Computed values

Q: What does HSE06 on r²SCAN geometries give for a Ga atom (bonded to 5 O at 1.83 to 2.04 Å) in reduced-density amorphous InGaZnO4 (ρ = 5.53 g cm⁻³) (undefected host, quenched structure no. 7) (remark: such values missed their lab check; a learned potential made the glass)?
A: The ⁷¹Ga quadrupole coupling constant (C_Q) is 14.2 MHz.